DFT results

Calculations on a C atom (in C4H11GaN2; bonded to 3 H and N; one of 3 alike) of the adsorbed product of the step O-Ga(NMe2)2* + H → O-Ga(NMe2)(NMeCH2)* + H2 (earlier: Ga(NMe2)3 monomer binds at O-H and loses NMe2 as HNMe2) on low-cristobalite SiO₂ (101) facet terminated by single silanols at 4.9/nm² (areal coverage of 0.61 per square nanometer) with PBEsol ΔSCF on r²SCAN+rVV10 geometries (remark: its lab check passed, but had no case like this; the product may have lower forms) yield a core-level C 1s binding energy (from the vacuum level of the adsorbate-free surface, calibrated to one measured line) of 291.47 eV.
Calculations on a C atom (in C12H10Co2O6; bonded to O and Co; one of 5 alike) of reacted dicobalt hexacarbonyl tert-butylacetylene (rearranged) on clean (-111) face of ZrO₂ in the monoclinic phase (areal coverage of 0.75 per square nanometer) with PBEsol ΔSCF on r²SCAN+rVV10 geometries (remark: its lab check passed, but had no case like this; other products may be lower; less sure, as electrons probably drifted into a level that the hole pulls down) yield a core-level C 1s binding energy (from the vacuum level of the adsorbate-free surface, calibrated to one measured line) of 292.91 eV.
Calculations on a C atom (in C4CoO4; bonded to O and Co, and to Cu of the surface; one of 6 alike) of reacted Co2(CO)8 (split into 2 × C4CoO4 (on Cu)) on clean Cu(111) (areal coverage of 1.14 per square nanometer) with PBEsol ΔSCF on r²SCAN+rVV10 geometries (remark: its lab check passed, but had no case like this; other products may be lower) yield a core-level C 1s binding energy (from the Fermi level, calibrated to one measured line) of 286.13 eV.
With PBEsol ΔSCF on r²SCAN+rVV10 geometries, we obtain for a C atom (in a molecule with no bond to the surface; bonded to 3 H and N; one of 6 alike) of intact adsorbed SiH(NMe2)3 on hydroxylated α-Al₂O₃(0001) slab carrying 15.3 bridging OH groups per square nanometer of surface (areal coverage of 0.73 per square nanometer) (remark: its lab check passed, but had no case like this) a core-level C 1s binding energy (from the vacuum level of the adsorbate-free surface, calibrated to one measured line) of 289.71 eV.
With PBEsol ΔSCF on r²SCAN+rVV10 geometries, we obtain for a C atom (bonded to H, 2 C and Hf) of intact adsorbed HfCp(NMe2)3 on OH-terminated m-HfO₂(001) (7.6 bridging OH nm⁻²) (areal coverage of 0.95 per square nanometer) (remark: its lab check passed, but had no case like this; partly dissociated, with a bond stretched by over 18%; at best metastable, as a reacted form is lower) a core-level C 1s binding energy (from the vacuum level of the adsorbate-free surface, calibrated to one measured line) of 288.70 eV.
Calculations on a C atom (in C3H8N; bonded to 2 H, N and C) of reacted Hf(NEtMe)4 (split into C9H24HfN3 (on Mo and O) and C3H8N (on Mo)) on O-covered Mo(110) (0.50 ML, threefold sites, 2×1) (areal coverage of 0.55 per square nanometer) with r²SCAN ΔSCF on r²SCAN+rVV10 geometries (remark: its lab check passed, but had no case like this; other products may be lower) yield a core-level C 1s binding energy (from the Fermi level, calibrated to one measured line) of 285.17 eV.
Calculations on a C atom (bonded to 3 H and N; C-N 1.44 Å; one of 6 alike) of intact adsorbed Zr(NMe2)4 on Si(100)-(2×1), with one F on each dimer atom (coverage 0.85 per nm²) with PBEsol ΔSCF on r²SCAN+rVV10 geometries (remark: its lab check passed, but had no case like this; at best metastable, as a reacted form is lower) yield a core-level C 1s binding energy (from the vacuum level of the adsorbate-free surface, calibrated to one measured line) of 291.48 eV.